DFT results

Within r²SCAN, PtRh$_{2}$Cd (Cmmm) is found to have a density of 13.97 g/cm³, a mean distance to the nearest neighbour of 2.775 Å, a lattice constant a of 5.646 Å, a lattice constant b of 7.772 Å, a lattice constant c of 2.780 Å and a mean distance from the Cd site to its 12 nearest neighbours of 2.784 Å.